Calculated properties

With DFT (PBEsol), we obtain for a neutral vacancy on the Mg sublattice (V_Mg) in trigonal ordered Mg0.5Zn0.5Te [P3m1] (36-atom cell, μi = μi(pure element)) an E_form of 3.38 eV.